Computed values

compound; space group; system; method; remark; mean electron mass [m_e]
In2GeSiO7; Cm; -; DFT (PBEsol); -; 0.29
Al6MoO12; R-3; under +3.38% shear between [11-20] and [1-100]; DFT (PBEsol); doubtful; 4.25
Hf2Zr2SnS10; P-3m1; +1.5% (0001) biaxial strain; PBE+D3(BJ); -; 0.62
SrCaHf2O6; Amm2; -; DFT (PBE); -; 0.66
ScPb2NbO6; Amm2; -0.5% (001) biaxial strain; MS2; doubtful; 0.35
MgZn5O6; P3m1; -; DFT (PBEsol); -; 0.18
RbAgO; I4/mmm; -0.5% biaxial strain in the (100) plane; DFT (PBEsol); -; 0.49
Cu2GaScSe4; I-4; -; DFT (PBEsol); doubtful; 0.72
TiSi2O6; C222; at 12 GPa; DFT-LDA; -; 2.27
InGa2N3; Cm; -; DFT (PBE); -; 0.08
GeSi2; P-3m1; -1% (0001) biaxial strain; DFT-LDA; -; 0.26
Al4P2AsSb; Pmm2; -; DFT (PBEsol); -; 0.27
Pb2HfZrO6; P4/mmm; -; DFT (PBEsol); doubtful; 0.26
SnWO5; Cc; -3% uniaxial strain along [010], other dimensions held; DFT (PBEsol); doubtful; 1.38
GaBP2; P3m1; -; PBE+D3(BJ); doubtful: the gap is so narrow that the bands may be inverted; 0.32
ZrTiO4; Cm; +0.8% uniaxial strain along [010]; DFT-LDA; doubtful; 3.71
BiSbS3; Cm; -; PBE+D3(BJ); -; 0.20
ordered Al0.75In0.25N; Pm-3m; at 3 GPa; r2SCAN meta-GGA; -; 0.36
K2Na2H4SeS3; Cm; under +6.75% shear between [100] and [010]; DFT-LDA; -; 0.33
PdF2-type MgF2; -; at 20 GPa; DFT (PBEsol); -; 0.51
ZrSiO4; Imm2; under +1.2% shear between [100] and [001]; DFT (PBE); -; 0.68
MgZn4S3Se2; R3m; +2.4% uniaxial strain along [1-100]; DFT (PBE); -; 0.15
MgCdGeSiO6; R3; -3% (0001) biaxial strain; DFT (PBEsol); -; 0.33
B3P2As; I-4m2; -; DFT-LDA; -; 0.33
WMoS4; P-6m2; +2.4% biaxial strain in the (0001) plane; vdW-DF; -; 0.67
ScSr2NbO6; P4/mmm; -; r2SCAN meta-GGA; doubtful; 0.46
delafossite CuScO2; R-3m; -; WC; -; 0.66
TlNaNiF4; I4mm; -; PBE+U; -; 0.68
CdZnS2; Cm; -; DFT-LDA; -; 0.15
Ba3ZrTi2O9; Pmm2; -; DFT (PBE); -; 0.76
rock-salt CaS; Fm-3m; -1.5% biaxial strain in the (001) plane; DFT (PBE); doubtful; 0.42
WMoS3Se; P3m1; under biaxial strain of +2.4% in the (0001) plane, other dimensions fixed; LAK; -; 0.40